Computed values

formula	system	functional	remark	result
clean (110) surface of molybdenum	Pt atom (bonded to 4 C, and to 4 Mo of the surface) of intact adsorbed Pt(MeCp)Me3, surface coverage 0.89 nm⁻²	PBEsol ΔSCF on r²SCAN+rVV10 geometries	its lab check passed, but had no case like this; partly dissociated, with a bond stretched by over 18%; its calibration, in a metal, may not carry over; less sure for a transition metal in a compound	core-level Pt 4f7/2 binding energy (from the Fermi level, calibrated to one measured line) 72.63 eV
amorphous Al2O3 surface at a coverage of 7.2 F atoms per nm²	Pt atom (bonded to 8 C) of intact adsorbed Pt(MeCp)Me3, surface coverage 0.90 nm⁻²	r²SCAN ΔSCF on r²SCAN+rVV10 geometries	its lab check passed, but had no case like this; one small patch, and a learned potential made the glass; the surface is metastable, as it has a lower form; its calibration, in a metal, may not carry over; less sure for a transition metal in a compound	core-level Pt 4f7/2 binding energy (from the vacuum level of the adsorbate-free surface, calibrated to one measured line) 79.82 eV